crystal & space group & theory & result \\
\hline
SrTiTeO6 & P312 & r2SCAN & total magnetic moment per atom 0.00 Bohr magnetons per atom \\
SrRhH7 & P2/c & LDA & formation energy -0.46 eV per atom \\
Li3V7O10 & P1 & r²SCAN+U & formation energy -2.35 eV per atom \\
MnInI3 & P-6c2 & r²SCAN+U+rVV10 & density ρ 4.90 g/cm³; energy above the convex hull of competing phases 78 meV per atom \\